DFT results

BEEF-vdW run on MgLaCoAl₂ (P4/mmm, #123), Pt_Co, on 1 of 8 sublattice sites (remark: doubtful: it includes the strain energy of another functional's geometry) finished: substitution energy = -0.85 eV
TM run on ordered HgS₀.₂₅Se₀.₇₅ (Pmm2, #25), P_Se (site 1 of 2), on 1 of 12 sublattice sites (remark: doubtful: it includes the strain energy of another functional's geometry) finished: substitution energy = 1.23 eV
HSE06 run on LaPt₄Zn (Cmmm, #65), Mg_Zn, on 1 of 6 sublattice sites (remark: doubtful: it includes the strain energy of another functional's geometry) finished: substitution energy = -0.31 eV
PET-OMAD-S (machine-learned potential) run on SrPt₂B (P3₂12, #153), N_B, on 1 of 9 sublattice sites finished: substitution energy = 1.59 eV
r2SCAN run on Ba₃FeNb₂O₉ (P-3m1, #164), Mo_Nb, on 1 of 6 sublattice sites (remark: doubtful) finished: substitution energy = 2.63 eV
vdW-DF3-opt1 run on CaP (P-62m), Sb substituting for P (site 2 of 2), 1 in 36 (remark: doubtful: it includes the strain energy of another functional's geometry) finished: substitution energy = 0.83 eV
LDA run on cubic SrTiO₃ (Pm-3m, #221), Mo_Ti, on 1 of 8 sublattice sites (remark: doubtful: it includes the strain energy of another functional's geometry) finished: substitution energy = 3.99 eV
r2SCAN+rVV10 run on ScNiZn₄ (Pmma, #51), La_Sc, on 1 of 4 sublattice sites finished: substitution energy = 0.27 eV
HSE06 run on B2 RuSi, Re_Si, on 1 of 16 sublattice sites finished: substitution energy = 3.66 eV
PET-OMat-S (machine-learned potential) run on Fe11Co2Pt2Ni (Pmm2), W substituting for Fe (site 5 of 7), 1 in 22 (remark: doubtful: it relaxed to a cell whose proportions differ from the given one's by over 8%) finished: substitution energy = 0.72 eV
PBEsol run on Y8CN3 (R-3m), Ta substituting for Y (next to 3 N), 1 in 32 finished: substitution energy = 1.37 eV
BLYP run on CuRhSiS₄ (Imma, #74), Pb_Rh, on 1 of 4 sublattice sites (remark: doubtful: it includes the strain energy of another functional's geometry) finished: substitution energy = 2.50 eV
GAM run on AgAu₂InSb₂ (P-4m2, #115), Li_Ag, on 1 of 4 sublattice sites (remark: doubtful: it includes the strain energy of another functional's geometry) finished: substitution energy = -1.03 eV
optB88-vdW run on Zr₂Sn₂PtS₁₀ (P-3m1, #164), Sc_Zr, on 1 of 6 sublattice sites (remark: doubtful: it includes the strain energy of another functional's geometry) finished: substitution energy = 0.29 eV
rVV10 run on 2H-WTe₂, Na_W, on 1 of 8 sublattice sites finished: substitution energy = 1.14 eV
r2SCAN run on Ba₂HgSbBi (Cmc2₁, #36), Se_Sb, on 1 of 6 sublattice sites (remark: doubtful) finished: substitution energy = -1.62 eV
r2SCAN+rVV10 run on AgGeTaO₅ (C2/c, #15), Pt_Ag, on 1 of 4 sublattice sites (remark: doubtful: it includes the strain energy of another functional's geometry) finished: substitution energy = 2.85 eV
HSE06+D3(BJ) run on TeI4 (P-1), S substituting for I (1-fold site), 1 in 24 (remark: doubtful: a missing or small moment may come from starting with too little spin, or none) finished: substitution energy = 2.01 eV
rSCAN run on ZrOsAs (P31m), Sb substituting for As (next to 6 Os and 3 Zr), 1 in 9 (remark: doubtful: it includes the strain energy of another functional's geometry) finished: substitution energy = 0.95 eV
HSE06 run on wurtzite GaN (P63mc), Co substituting for Ga, 1 in 18 (remark: doubtful: it includes the strain energy of another functional's geometry) finished: substitution energy = 2.52 eV
HSE06 run on La₂Ru₂CGe₂ (C2/m, #12), S_C, on 1 of 4 sublattice sites finished: substitution energy = -1.49 eV
PBEsol run on ordered Sr₀.₇₅Ca₀.₂₅Ag (P4/mmm, #123), In_Ag, on 1 of 16 sublattice sites finished: substitution energy = -0.39 eV
r2SCAN run on La₂Rh₂Pd₄B (P4/mmm, #123), In_Pd (13-fold site), on 1 of 16 sublattice sites finished: substitution energy = 0.86 eV
r2SCAN run on Hf2Mn3Fe (R-3m), Mg substituting for Mn, 1 in 12 (remark: doubtful) finished: substitution energy = 0.46 eV
PBEsol run on Ag₂Te₂Se (P-1, #2), Cl_Te, on 1 of 14 sublattice sites finished: substitution energy = -0.76 eV
r2SCAN+D3(BJ)-ATM run on titanite-type CaGe₂O₅ (C2/c, #15), Zn_Ge (6-fold site), on 1 of 8 sublattice sites finished: substitution energy = 4.65 eV
MS0 run on kesterite Ag₂ZnSnS₄, Ge_Sn, on 1 of 4 sublattice sites (remark: doubtful: it includes the strain energy of another functional's geometry) finished: substitution energy = 0.05 eV
SevenNet-l3i5 (machine-learned potential) run on La₃ZnN (R-3c, #167), F_N, on 1 of 6 sublattice sites finished: substitution energy = -2.73 eV
PBEsol run on NiCu₇Zn₄ (P-1, #2), Pt_Cu (next to 7 Cu, 2 Ni and 3 Zn), on 1 of 14 sublattice sites finished: substitution energy = -0.58 eV
SG4 run on Pt₅PbSi (P4/mmm, #123), As_Si, on 1 of 4 sublattice sites finished: substitution energy = 1.80 eV
r2SCAN run on Sc2Hf2Ir3 (R-3m), Ag substituting for Ir (11-fold site), 1 in 21 finished: substitution energy = 2.75 eV
PBEsol run on ordered Ga₀.₅Al₀.₅P (P3m1, #156), Pb_Al (site 3 of 4), on 1 of 16 sublattice sites finished: substitution energy = 2.57 eV